Computed values

An arsenic dopant on a zinc site (As(Zn)) in ZnInGaO4 [R3m] (modeled as ordered, q = +1 defects at 1E20/cm³, no phonon scattering by electrons or holes) was studied in PBEsol (partly with r2SCAN force constants) + T-matrix and Boltzmann transport (remark: the same calculation in r2SCAN missed its lab check on dopants that give free carriers; the real, disordered material conducts heat much less well; rough, as it relaxed to another structure than r2SCAN's; that move may be an artifact of one k-point), where its average inverse relaxation time for phonon-defect scattering at 1.5 THz (mass term only) equals 0.014 ns⁻¹ and its average inverse relaxation time for phonon-defect scattering at 4 THz (mass term only) equals 4.0 ns⁻¹.